First-principles data

| Crystal | Space group | Functional | Modulus of rigidity [GPa] | Young's modulus [GPa] |
|---|---|---|---|---|
| PtSnTe | Pca21 | r2SCAN+rVV10 | 62 | 157 |
| L12 Ni3Sn | Pm-3m | DFT-r2SCAN | 86 | 223 |